{"formula": "LiO6Sr3Ta", "sg": "R-3c", "case": "neutral Li on the Ta site, 44 atoms/cell", "xc": "r2SCAN", "net spin magnetization integrated over the cell [μ_B]": 4, "highest spin magnetic moment among all atomic sites [μ_B]": 0.600}
{"formula": "AuCr4InS8", "sg": "F-43m", "case": "neutral Au on the Cr site, 28 atoms/cell", "xc": "MS0", "net spin magnetization integrated over the cell [μ_B]": 19.08, "highest spin magnetic moment among all atomic sites [μ_B]": 2.948}
{"formula": "Ti2WCo", "sg": "P4/mmm", "case": "neutral Ti vacancy, 32-atom cell", "xc": "r2SCAN+rVV10", "remark": "doubtful", "net spin magnetization integrated over the cell [μ_B]": 3.128}
{"formula": "3C-AlN", "case": "Hf on the Al site, 3.7% Hf-doped", "xc": "TASK", "remark": "doubtful", "net spin magnetization integrated over the cell [μ_B]": 0.318, "highest spin magnetic moment among all atomic sites [μ_B]": 0.066}
{"formula": "Mg2O4Zr", "sg": "Fd-3m", "case": "neutral Mg vacancy defect, 28 atoms/cell", "xc": "PBEsol", "net spin magnetization integrated over the cell [μ_B]": 2, "highest spin magnetic moment among all atomic sites [μ_B]": 0.281}
{"formula": "Ga3AlP2Sb2", "sg": "Pm", "case": "neutral Sb vacancy (next to 1 Al and 3 Ga), 32-atom cell", "xc": "MVS", "net spin magnetization integrated over the cell [μ_B]": 0.996, "highest spin magnetic moment among all atomic sites [μ_B]": 0.224}
{"formula": "AuO3Sc", "sg": "Cmmm", "case": "Zn on the Au site (site 2 of 2), 1 of 6 replaced", "xc": "r2SCAN", "net spin magnetization integrated over the cell [μ_B]": 1, "highest spin magnetic moment among all atomic sites [μ_B]": 0.183}
{"formula": "ErInPd2", "sg": "Fm-3m", "case": "neutral In on the Pd site, 32 atoms/cell", "xc": "PBEsol", "remark": "doubtful", "net spin magnetization integrated over the cell [μ_B]": 21.11}
{"formula": "Hg3Se5Zn2", "sg": "Cm", "case": "Ag on the Hg site (site 2 of 3), 1 of 9 replaced", "xc": "r2SCAN+D3(BJ)-ATM", "remark": "doubtful: the moment doesn't fit the electron count, so bands are partly filled on this k-mesh", "net spin magnetization integrated over the cell [μ_B]": 0.556, "highest spin magnetic moment among all atomic sites [μ_B]": 0.073}
{"formula": "Na3NbS2Se2", "sg": "Fmm2", "case": "neutral Nb vacancy defect, 32 atoms/cell", "xc": "r2SCAN+rVV10", "net spin magnetization integrated over the cell [μ_B]": 1, "highest spin magnetic moment among all atomic sites [μ_B]": 0.394}
{"formula": "BaMnO8S2", "sg": "P321", "case": "neutral Mn on the S site, 36 atoms/cell", "xc": "r2SCAN", "net spin magnetization integrated over the cell [μ_B]": 16, "highest spin magnetic moment among all atomic sites [μ_B]": 4.112}
{"formula": "BiNa2SbTe4", "sg": "P2/m", "case": "Si on the Sb site, 1 of 4 replaced", "xc": "PBEsol", "remark": "doubtful", "net spin magnetization integrated over the cell [μ_B]": 0.485, "highest spin magnetic moment among all atomic sites [μ_B]": 0.092}
{"formula": "delafossite CuGaO2", "sg": "R-3m", "case": "Re on the Ga site, 25% Re-doped", "xc": "TM", "remark": "doubtful: the moment doesn't fit the electron count, so bands are partly filled on this k-mesh", "net spin magnetization integrated over the cell [μ_B]": 2.139, "highest spin magnetic moment among all atomic sites [μ_B]": 1.818}
{"formula": "In3N7Sc2Y2", "sg": "R3m", "case": "neutral In vacancy defect (site 1 of 3), 42 atoms/cell", "xc": "WC", "remark": "doubtful: the moment doesn't fit the electron count, so bands are partly filled on this k-mesh", "net spin magnetization integrated over the cell [μ_B]": 1.746, "highest spin magnetic moment among all atomic sites [μ_B]": 0.267}
{"formula": "Ca2MoO5", "sg": "C2", "case": "Na on the Ca site, 1 of 8 replaced", "xc": "SCAN+rVV10", "net spin magnetization integrated over the cell [μ_B]": 1, "highest spin magnetic moment among all atomic sites [μ_B]": 0.521}
{"formula": "HfO4Si", "sg": "I41/amd", "case": "vanadium on the Si site, 1 of 8 replaced", "xc": "LDA", "net spin magnetization integrated over the cell [μ_B]": 0.999, "highest spin magnetic moment among all atomic sites [μ_B]": 0.832}